r2SCAN+rVV10 predicts that one H2O molecule in amorphous MgAl2O4 network (most stable site in a single supercell, center 2.18 Å from the nearest unperturbed host atom, shortest guest–host distance d(H–O) = 1.65 Å) (remark: not checked against measurements; a learned potential made the glass; bonds of the glass change; for the intact gas, which may also react with the glass) has a solution energy (from the free gas, negative if bound) of -0.70 eV and a zero-point correction to the solution energy of 0.13 eV.
DFT-HSE06 gives the N_Si defect near the polar-face SiO2/4H-SiC interface (in 4H-SiC, 0.6 Å from C-face SiO2/4H-SiC(000-1) interface 2, site coordinated by 4 C) (remark: one site in one model) a net spin moment (charge state +3) of 0.00 μB, a length of the N atom's shortest bond, to C (charge state +3) of 1.231 Å and an intrinsic atomic orbital (IAO) charge of the N atom (charge state +3) of -0.04 e.
DFT-HSE06 gives an O vacancy with added N near the interface of orthorhombic Hf0.5Zr0.5O2(100) on amorphous Al2O3 (0.7 Å into the amorphous Al2O3 from interface 1) (remark: one site in one model; the defect moves or rebonds away from this site; this method missed its lab check) an isotropic N-14 hyperfine coupling of the atom with the most spin (charge state +2) of 19.1 MHz.
DFT-r2SCAN predicts that Ru on the Co sublattice at the coincidence-site interface of B20 CoSi(001) and O-terminated α-quartz SiO2(0001) (1.54 nm² of interface per solute atom, surface cell ratio 8:7, relative rotation 0°, residual SiO2 strain 2.9% / 1.8%) (remark: not checked against measurements; an idealized interface, with no sites tried inside the SiO2; the partner has distorted; r2SCAN probably overstates its magnetism; the host has moments that may be an artifact; the interface was relaxed in a higher electronic state; the conductor would break within itself first; the fracture surfaces are metastable; the bare oxygen-rich face may have a lower form) has a free-surface segregation energy from a substitutional site in bulk CoSi (negative if bound) (solute on the CoSi fracture surface) of -0.85 eV.
DFT-HSE06 gives C on Si's site next to interstitial H in α-quartz SiO2 in P3221 (net spin 0 μB at charge +1 and 1 μB at charge 0, in a metastable form at charge +1) (remark: it has rearranged away from the named sites; one charge is never the lowest (negative U); other motions may carry the capture; one vibration describes it poorly; such barriers missed their lab check, and real ones can be far lower) a Marcus capture barrier (electron capture at charge +1) of 0.02 eV.
PBE0-D3(BJ)/SMD//B3LYP-D4 gives the aqueous cleavage of the Ge-O bond of GeH2(GeH3)-OH (a cluster model of germanium) by acid hydrolysis with H3O⁺ (explicit solvation by 3 further H2O, 1 mol dm⁻³ etchant, by an associative mechanism) (remark: this method missed its lab check; the change with temperature is unreliable; rough, as its top isn't a saddle) a log10 of the Eyring rate per bond in s⁻¹ (80 °C, 1 mol/L of etchant) of 7.3 and a log10 of the Eyring rate per bond in s⁻¹ (160 °C, 1 mol/L of etchant) of 6.8.
r2SCAN on HSE06 geometries predicts that a nearest-neighbor Be_Ga–Al_Ga pair in monoclinic gallium(III) oxide (charge 0, spin 1/2, on the Ga site with 4 O at a mean 1.84 Å and the Ga site with 6 O at a mean 2.00 Å, about C1 symmetry, nucleus: O with 1 Be at 1.60 Å and 2 Ga at 1.83 to 1.94 Å, 2.7 Å from the atom with the most spin, the higher in isotropic coupling's size of 2 such) (remark: in a test radical the isotropic part was over 25% off the all-electron value) has an isotropic ¹⁷O hyperfine coupling a of -5.43 MHz and an axial ¹⁷O hyperfine coupling b (A∥ = a + 2b) of -6.91 MHz.
HSE06 on r2SCAN geometries gives heavily doped InAs (F-43m) with 3.12% substitution of As by Sb ([Sb] = 5.6×10²⁰ cm⁻³) (periodically arranged neutral impurities, cell dimensions from r2SCAN+rVV10 for the undoped crystal, no spin-orbit interaction) (remark: not checked against measurements) a shift of the valence band edge on doping (aligned at the host's cores) of 0.034 eV, a spectral weight kept by the valence band edge of 98 %, a share of the valence band edge on Sb of 5.9 %, a shift of the conduction band edge on doping (aligned at the host's cores) of 0.045 eV, a spectral weight kept by the conduction band edge of 99 % and a share of the conduction band edge on Sb of 1.2 %.
PBEsol on HSE06 geometries predicts that a Si dangling bond (backed by three Si) (charge -1; 0.2 Å into the Si from the Si/SiO2 interface at the channel's upper face; nearest its centre are Si at 0.0 Å, Si at 2.4 Å and Si at 2.4 Å) in a stack of Al2O3/SiO2 (IL)/Si(001) (remark: atoms' shifts narrowly missed their lab check; one small model of the interface) has an initial-state Si 2p binding-energy shift caused by the defect (mean over 2 atoms 4.3 Å from the defect's centre) of -0.32 eV.
DD-r2SCAN gives a nearest-neighbor P_In–Mg_In pair in zinc-blende indium(III) phosphide in No. 216 (minimum-energy configuration at every charge state) a transition level above valence band (0/-1) of 1.31 eV, a pressure coefficient of the transition level's height above the valence band (0/-1) of -5 meV/GPa and a pressure coefficient of the transition level's depth below the conduction band (0/-1) of 93 meV/GPa.
r2SCAN molecular dynamics gives one impact of a neutral 35 eV Ar atom on bare amorphous Al2O3 (incident along the normal, aimed at a point 0.1 Å from the highest Al atom, on a line that passes 0.10 Å from Al 0.5 Å below the top and 1.69 Å from O at the top, slab at 0 K) (remark: not checked against measurements; one trajectory, not a mean; a learned potential made the glass) a kinetic energy of the reflected Ar of 1.37 eV, a share of its energy that the reflected Ar keeps of 3.9 %, an exit angle of the reflected Ar (from the normal) of 55 degrees and a scattering angle of the reflected Ar (from its incident direction) of 125 degrees.
harmonic transition-state theory on RPBE//rev-vdW-DF2 gives the reaction Rh(cod)(Cp)* + O* → Rh(cod)* + cyclo[CH(O)CHCHCHCH]* on Rh(211) precovered with 7.9 O per nm² (1.78 nm² cell, cod: 1,5-cyclooctadiene) (remark: the surface itself rearranges; the layer rearranges into a higher form than its reference, and a lower one may exist; an adsorbate's ring lies on the surface, and has nearly left its metal; the barrier may be too high, as the path starts above the reactants' lowest state; the barrier may be too low, as DFT didn't follow the whole path; DFT didn't follow the whole path; may be too fast, as any rise to the separated fragments isn't counted) a log10 of the forward rate constant in s⁻¹ (200 °C, per site at unit coverages) of 3.3, a log10 of the forward rate constant in s⁻¹ (300 °C, per site at unit coverages) of 5.2 and a log10 of the forward rate constant in s⁻¹ (400 °C, per site at unit coverages) of 6.5.
DFT-r2SCAN gives Cl substituting for Cu at the (101)[010] symmetric tilt grain boundary in θ-CuAl2 (one solute atom per 0.92 nm²) (remark: not checked against measurements; a lower structure of the clean boundary exists; may depend strongly on the coverage; the solute relaxes over 1 Å off that site) a segregation energy from its most stable form, off the lattice sites beside an empty Cu site, in bulk CuAl2 (negative if bound) (most stable site) of -1.21 eV.
r2SCAN+rVV10//rev-vdW-DF2 gives MoCl4 adsorbed on Si-terminated Mo3Si(110) precovered with 14.8 H per nm² (1.35 nm² cell) (remark: the same calculation in rev-vdW-DF2 missed its lab check on clean surfaces; an adsorbed state may be short-lived) an adsorption energy (negative if bound) of -3.05 eV.
DFT-r2SCAN gives an O atom (bonded to 4 Zn; 2.93 Å from the defect) at an O vacancy (charge +2; the missing O was bonded to 1 Ga and 3 Zn; nearest metals Zn at 2.3 Å, Zn at 2.4 Å, Zn at 2.7 Å, Ga at 3.0 Å and Ga at 3.5 Å) in amorphous Ga-Zn oxide (Ga:Zn = 1:2) (remark: such values missed their lab check; a learned potential made the glass) a quadrupole coupling C_Q of ¹⁷O of 1.02 MHz and a field-gradient asymmetry η of 0.88.
rev-vdW-DF2 with HSE06 band edges gives Ca on Mg's site in MgZnO2 in Pmc21 (an ordered alloy, with the pure elements as reservoirs) (remark: not checked against measurements) a formation energy with Fermi level in mid gap of 0.01 eV and a most stable charge with Fermi level in mid gap of 0.00 e.
DFT-r2SCAN gives an In atom (bonded to 6 O; to 7 O without the defect; 2.32 Å from the defect) at an O vacancy (charge +2; the missing O was bonded to 4 In; nearest metals In at 2.1 Å, In at 2.3 Å, In at 2.6 Å, In at 2.7 Å and In at 3.3 Å) in amorphous form of In2O3 (remark: such values missed their lab check, which had only other elements; a learned potential made the glass) a quadrupole coupling C_Q of ¹¹⁵In of 124 MHz and a field-gradient asymmetry η of 0.42.
RPBE ΔSCF on r2SCAN+rVV10 geometries predicts that a Cl atom (bonded to W, and to Ni of the surface; one of 2 alike) of intact adsorbed WCl5 on clean NiSi(010) (Pnma setting, b the shortest axis) (adsorbed at a surface density of 0.89 × 10¹⁴ per cm²) (remark: not checked against measurements; the thin slab distorts; the surface is metastable, as it has a lower form; at best metastable, as a reacted form is lower) has a core-level Cl 2p3/2 binding-energy shift (relative to Cl bonded to H in gaseous HCl, after adding the adsorbate-free surface's work function) of -4.58 eV.
ωB97M-V/SMD//B3LYP-D4 gives the first intermediate in the aqueous cleavage of the Ti-N bond of Ti(OOH)(OH)2-NHTi(OH)3 (a cluster model of titanium nitride in peroxide) by HO2⁻ (keeping its O-O bond) (3 further explicit waters, etchant at 1 mol/L, a path on which the metal first binds the new group; at this point: with the bond whole and a new group other than water on the metal) a Ti-N Wiberg bond order (bond to the leaving group) of 0.50.
RPBE on r2SCAN geometries gives Be_W in tungsten mononitride in No. 221 (remark: not checked against measurements) a solution energy (against bulk Be and bulk W) of 1.82 eV.
HSE06-D3(BJ)//r2SCAN+rVV10 predicts that the etch step (*Si)2SiBr2 + Cl(g) → (*Si)SiBr2Cl + *Si• (Cl• breaking the Si-Si back bond; once the site has reacted with 1 Br2) on Si(100)-(2×1), with one Br on each dimer atom (1.18 nm² cell) (remark: this method missed its lab check on barriers; includes the strain of a crowded layer; its electronic state is in doubt; one ligand starts as a bridge to another atom; other bonds change too; semilocal DFT tends to lower or remove radicals' barriers) has an activation barrier (from the adsorbed state) of 0.38 eV and a reverse barrier of 2.05 eV.
optB88-vdW on rev-vdW-DF2 geometries gives an ordered monolayer of the phosphonic acid C6H6F9O3P (R-PO(OH)2 → RPO3H* + H*, R = 1H,1H,2H,2H-perfluorohexyl, H* on a surface anion) on clean (101) facet of anatase-phase TiO2 (packing density 2.58 molecules/nm², 1 per supercell) (remark: this kind of calculation missed its lab check; such changes were mostly too negative) a change in work function on coating (the step in the vacuum level, with no band bending) of -0.01 eV.
DFT-r2SCAN gives solute Zn atoms in tungsten carbide in No. 187 (element-rich limits at μ_i = μ_i(pure element) or where a vacancy formation energy reaches zero, other compounds neglected) (remark: this method missed its lab check) an equilibrium activation energy of diffusion by W vacancies, from its most stable site (W-rich) of 9.00 eV, an equilibrium activation energy of diffusion by C vacancies, from its most stable site (W-rich) of 6.53 eV, an equilibrium activation energy of diffusion by W vacancies, from its most stable site (C-rich) of 8.53 eV and an equilibrium activation energy of diffusion by C vacancies, from its most stable site (C-rich) of 7.92 eV.
rev-vdW-DF2 gives CHCCHCC adsorbate on NiAl(100), Al-terminated (remark: this method missed its lab check) a formation energy (against CH4(g) and H2(g)) of 6.01 eV.